DFT results

According to r2SCAN, MgTa2O4 (space group Pnnm) has a bulk modulus B_0 of 187 GPa.